First-principles data

La2SeF2Cl2 (R-3m), +2.4% uniaxial strain along [1-100] by r2SCAN+D3(BJ) → lattice constant c 30.94 Å, density 4.858 g/cm³, mean distance to the nearest neighbour 2.682 Å, shortest distance from La to its first shell of neighbours 2.420 Å, longest distance from La to its first shell of neighbours 2.474 Å, mean transverse strain -0.856 %
MgHfN2 (I41/amd) by PBEsol on HSE06 bands with spin–orbit coupling → electron mobility at 300 K (mean over directions) 480.4 cm²/(V s), electron mobility at 300 K (in the basal plane) 652.4 cm²/(V s), electron mobility at 300 K (along c) 136.3 cm²/(V s), electron mobility at 300 K (along the stress) 652.4 cm²/(V s), electron mobility at 300 K (across the stress, on average) 394.4 cm²/(V s)
BaNi3Zn2 (No. 191) by HSE06 (remark: without LO-TO splitting) → highest zone-center phonon 251 cm-1
Cu7Rh (No. 123) by HSE12 → calculated band gap 0.00 eV
Cd4MgSe5 (I-4m2) by HSE06 → calculated smallest direct gap 1.836 eV
AgCuIn2Te4 (No. 121), +2% (001) biaxial strain, out-of-plane dimension fixed by r²SCAN (remark: doubtful: the gap is so narrow that the bands may be crossed or inverted) → calculated band gap 0.10 eV
Co2NiTa (No. 123) by HSE06 → density of states within about 0.2 eV of the Fermi level 0.191 states/eV per atom, spin polarisation near the Fermi level -48.24 %, largest spin moment on one atom 1.129 μB
Mn2InAl (P4/mmm) by r²SCAN (remark: doubtful; without LO-TO splitting) → highest zone-center phonon 275 cm-1